First-principles data

According to DFT-PBEsol, S at the As position in zinc-blende aluminium arsenide (F-43m, no. 216) (q = +1) has a distance from S to Al (the 4 nearest Al) of 2.47 Å and a stretching force constant between S and Al (the 4 nearest Al) of 2.2 eV/Å².